First-principles data

* WMo3S8 (Pmm2), Se atom occupying a S lattice site (site 1 of 4), 1 in 16: MACE-MPA-0+D3(BJ) (machine-learned potential) energy of substitution 0.5 eV
* WMoSi4 (P21/m), Ge atom occupying a Si lattice site (next to 2 Mo, 5 Si and 3 W), 1 in 16: PET-OMAD-S (machine-learned potential) energy of substitution 0.7 eV
* ZrSiC2 (P3m1), As atom occupying a C lattice site (site 6 of 6), 1 in 18: PET-OMat-S (machine-learned potential) energy of substitution -1.3 eV
* Y3Sc4N7 (R3m), Sr atom occupying an Y lattice site (site 3 of 3), 1 in 9: PET-OMat-S (machine-learned potential) energy of substitution 3.6 eV